Calculated properties

With PBE, we obtain for Ge5HfN8 [Pm] a density of 5.768 g/cm³, a mean distance to the nearest neighbour of 1.866 Å, a lattice constant a of 8.186 Å, a lattice constant b of 3.165 Å, a lattice constant c of 8.229 Å and a β of the conventional cell of 118.0 °.